With ωB97M-V/SMD//B3LYP-D4, we obtain for the first intermediate in the aqueous cleavage of the Ge-Si bond of Ge(SiH3)(OH)2-SiH3 (a cluster model of SiGe) by HF2⁻ (6 further explicit waters, etchant at 1 mol/L, associative path; at this point: adduct) a Wiberg bond index (WBI) for the Ge-Si bond to the departing group of 0.94, an intrinsic atomic orbital (IAO) charge on the Ge center of 0.85 e, a q_IAO(leaving Si) of 0.42 e and a Wiberg bond index (WBI) for the new Ge-F bond of 0.20.
Calculations on polar Pca2₁ HfO₂ containing Gd on 6.25% of cation sites together with compensating O-site vacancies on 1.56% of O sites ((001) film with εxx = εyy = -3% in the film plane, one Hf₃₀Gd₂O₆₃ SQS supercell, homogeneous reversal via space group Pbcm, O atoms traversing the cation planes) with HSE06 on r²SCAN+rVV10 geometries (remark: 4f levels left out) yield a theoretical E_gap (at the transition state) of 4.76 eV.
With PBEsol on r²SCAN geometries, we obtain for Ir replacing C in MoC (P6̄m2) (Δμi ≤ 0 and vacancy E_f ≥ 0 as the only bounds on the rich limits, no limits from other compounds) (remark: not checked against measurements; may not be converged with the cell's size) a solution energy of Ir under Mo-rich conditions, relative to bulk Ir of 6.57 eV and a solution energy of Ir under C-rich conditions, relative to bulk Ir of 7.01 eV.
With DFT (r2SCAN), we obtain for an O atom (bonded to 1 In and 2 Ga; 3.34 Å from the defect) at an O vacancy holding one H (charge -1; as H on metal; the missing O was bonded to 2 In and 2 Zn; nearest metals In at 1.7 Å, In at 2.1 Å, Zn at 2.3 Å, Zn at 2.3 Å and In at 3.2 Å) in amorphous 4:2:3 indium-gallium-zinc oxide (remark: such values missed their lab check; a learned potential made the glass; metals trap two of the electrons, and in HSE06 such forms are almost never as stable as charge +1) a ¹⁷O C_Q of 5.02 MHz and an asymmetry parameter of the nuclear quadrupole interaction of 0.28.
With TASK, we obtain for Si replacing C near the SiO₂/4H-SiC interfaces on both polar faces (model 3) (SiO₂ on silicon-face (0001) 4H-SiC, site in the SiC 3.8 Å away from interface 1, with 4 nearest-neighbour Si) (remark: one site in one model; the same calculation in HSE06 missed its lab check) an effective correlation energy U for defect charge q = +1 of 0.66 eV.
With RPBE on r²SCAN geometries, we obtain for Ti replacing Si in Mo₃Si (Pm3̄n) (remark: not checked against measurements) a solution energy of Ti relative to bulk Ti and bulk Si of 1.18 eV.
With r²SCAN + T-matrix and Boltzmann transport, we obtain for Mn replacing Ga in GaSb (charge state -1, 5 unpaired electrons, free-carrier scattering neglected) (remark: this method missed its lab check on dopants that give free carriers; the defect's scattering is probably a little low; leaves out scattering by the defect's spin or reorientation) a lattice heat conductivity for 1 × 10¹⁷ defects per cubic centimetre at room temperature of 36.2 W/m·K, a lattice thermal conductivity at room temperature for a defect concentration of 1 × 10¹⁸ cm⁻³ of 35.9 W/m·K, a lattice heat conductivity for 1 × 10¹⁹ defects per cubic centimeter at room temperature of 33.2 W/m·K, a lattice thermal conductivity at room temperature for a defect concentration of 1 × 10²⁰ cm⁻³ of 22.3 W/m·K and a κ_lat(300 K) at a defect concentration of 1×10²¹ cm⁻³ of 9.72 W/m·K.
With PBEsol on r²SCAN geometries, we obtain for Ti replacing Ta in Ta₂C (P3̄m1) (remark: not checked against measurements) a solution energy of Ti relative to bulk Ti and bulk Ta of -0.10 eV.
With DFT (r2SCAN), we obtain for Rh replacing Ga in monoclinic Ga₂O₃ (on Ga bonded to 6 O at 2.00 Å on average, magnetization 1 μB per cell at charge +1 and 0 μB per cell at charge 0) (remark: the host also self-traps holes; such barriers missed their lab check, and real ones can be far lower) a Marcus hole-capture barrier, q = 0 of 0.03 eV.
With transition-state theory on RPBE with r²SCAN+rVV10's prefactor, we obtain for a single Al atom adsorbed at a close-packed step of Ir(100) (remark: the same calculation in r2SCAN+rVV10 missed its lab check on barriers; the prefactor is assumed, and may be tenfold off) a frequency per pathway of exchange descent at the step edge at 25 °C of 1.4e-12 s⁻¹, a frequency per pathway of exchange descent at the step edge at 100 °C of 1.3e-07 s⁻¹, a frequency per pathway of exchange descent at the step edge at 250 °C of 0.062 s⁻¹ and a frequency per pathway of exchange descent at the step edge at 400 °C of 87 s⁻¹.
Calculations on the reaction O-AlH2(NEtMe2)* + H2O → O-AlH(OH)(NEtMe2)* + H2 (co-reactant's ligand exchange; following O-H* + AlH3(NEtMe2) → O-AlH2(NEtMe2)* + H2; the grafted Al is bonded to one O of the surface) on (101)-oriented alpha-cristobalite SiO₂ with a silanol number of 4.9 OH/nm2 (all single silanols) (computational cell spanning 1.63 nm^2) with rev-vdW-DF2//r²SCAN+rVV10 (remark: not checked against measurements) yield an adsorption energy E_ads of the reactant (negative = exothermic) of -0.71 eV, a reaction energy from separated reactants to separated products of -1.53 eV, a reaction energy from isolated reactants to adsorbed products (before desorption) of -1.60 eV and a desorption energy of the gas-phase product of 0.07 eV.
With r²SCAN+rVV10, we obtain for free-standing Al₂O₃(2̄01) (θ parent phase, C2/m, thickness of 6 cation layers) (2×1 slab with HF adsorbed on both sides, 2 per 41 Å² on each, indexed to a 11.8 × 2.9 × 5.6 Å cell) (remark: the same calculation in HSE06 missed its lab check; sensitive to the arrangement of H; the k-mesh can miss a band edge) an average bulk-referenced IP of the two surfaces of 6.51 eV.
With r²SCAN on HSE06 geometries, we obtain for the vanadium interstitial in zinc-blende Si₀.₅Ge₀.₅ (an ordered alloy, charge +1, spin 2, about Td symmetry, nucleus: Si with 4 Ge at 2.40 Å, 6.06 Å from the atom with the most spin, mean of 12 alike) (remark: the ground state is unsure; a mean over unlike nuclei or directions; the isotropic part lacks core polarization) a ²⁹Si Fermi contact term of -2.65 MHz and an anisotropic HF interaction constant b for ²⁹Si (defined by A∥ = a + 2b) of -0.16 MHz.
With HSE06 (partly with r²SCAN force constants) + T-matrix, we obtain for the N interstitial in 4H-SiC (4H, charge state 0, 1 unpaired electron(s)) (remark: not checked against measurements; leaves out scattering by the defect's spin or reorientation; from a small supercell, whose images affect the defect strongly) a frequency of the lowest phonon-scattering resonance, sharp or broad, determined from scattering phase shifts of 6.3 THz.
With RPBE at r²SCAN's lattice, we obtain for a defect pair of Zr replacing In and an O self-interstitial in bixbyite In₂O₃ (charge -1, C1 symmetry, local vibrational mode: the 3rd highest of 5, mostly of atoms other than the defect's O) (remark: its lab check passed, but had no case like this; may lie within the host's longitudinal optical band) a harmonic vibrational frequency (80-site supercell, single k-point) of 673 1/cm.
With DFT (r2SCAN), we obtain for diffusion of the pair of substitutional Cu and a vacancy on Ru sites along the Σ9 (221)[1-10] symmetric tilt grain boundary in CsCl-type RuAl (remark: not checked against measurements) an Em along [11̄0] of 1.77 eV, an Em along [114̄] of 2.88 eV, a lowest activation energy for migration along the boundary minus that in the bulk of -0.50 eV and a migration barrier in the easiest direction minus the bulk's, plus the segregation energy of -1.26 eV.